half-Heusler ErAuSn (F-43m, cubic) by r2SCAN + SOC (remark: The undoped crystal's own electrons and holes change the coefficient by 10 μV/K or more up to 10²⁰ per cm³ at 300 K, up to 10²⁰ at 600 K and up to 10²⁰ at 900 K, and the second set's often at heavier doping and lower temperature too. Those values, of which some even have their sign reversed, hang on the overlap, and on giving electrons and holes the same relaxation time. r2SCAN can close a real gap. In the DFT code and without spin-orbit coupling, HSE06 gives these bands a gap of 0.20 eV) => intrinsic carrier density at 300 K 3.9e+19 per cm³, intrinsic carrier density at 600 K 7.4e+19 per cm³, intrinsic carrier density at 900 K 1.2e+20 per cm³